DFT results

[HSE06+rVV10 on r2SCAN+rVV10 geometries] lone tin atom on a free-standing one-layer 1T-ZrS2 membrane with one missing S atom in the top face, binding site reached from above, in-plane periodic sheet, 47 atoms per cell excluding the adatom (remark: the spin state depends on the k-mesh): highest filled level relative to the vacuum (on the atom's side) = -5.16 eV, lowest empty level relative to the vacuum (on the atom's side) = -4.87 eV